Calculated properties

r2SCAN predicts that SmRhSn (P-62m) has a mean Bader basin volume (Sm) of 18.3 Å³, a mean Bader basin volume (Rh) of 23.3 Å³ and a mean Bader basin volume (Sn) of 23.4 Å³.
r2SCAN+U gives Pu2Br4F (R-3m) a mean Bader basin volume (Pu) of 22.9 Å³, a mean Bader basin volume (Br) of 35.4 Å³ and a mean Bader basin volume (F) of 14.7 Å³.
r2SCAN gives La5Zn5Ga2 (C2/m) a mean Bader basin volume (La) of 25.9 Å³, a mean Bader basin volume (Zn) of 25.7 Å³ and a mean Bader basin volume (Ga) of 24.6 Å³.
r2SCAN predicts that Mg2PdPt (Cmmm) has a mean Bader basin volume (Mg) of 5.3 Å³, a mean Bader basin volume (Pd) of 23.9 Å³ and a mean Bader basin volume (Pt) of 27.6 Å³.
r2SCAN predicts that V2Ni8Ge (C2/m) has a mean Bader basin volume (V) of 9.2 Å³, a mean Bader basin volume (Ni) of 11.3 Å³ and a mean Bader basin volume (Ge) of 12.9 Å³.
r2SCAN predicts that La4SnGeO (Cmcm) has a mean Bader basin volume (La) of 25.6 Å³, a mean Bader basin volume (Sn) of 45.4 Å³, a mean Bader basin volume (Ge) of 40.1 Å³ and a mean Bader basin volume (O) of 13.0 Å³.
r2SCAN predicts that Y4MgAl3 (P4/mmm) has a mean Bader basin volume (Y) of 18.8 Å³, a mean Bader basin volume (Mg) of 14.8 Å³ and a mean Bader basin volume (Al) of 34.4 Å³.
r2SCAN predicts that Ca4PdPt (P4/mmm) has a mean Bader basin volume (Ca) of 17.0 Å³, a mean Bader basin volume (Pd) of 50.4 Å³ and a mean Bader basin volume (Pt) of 51.8 Å³.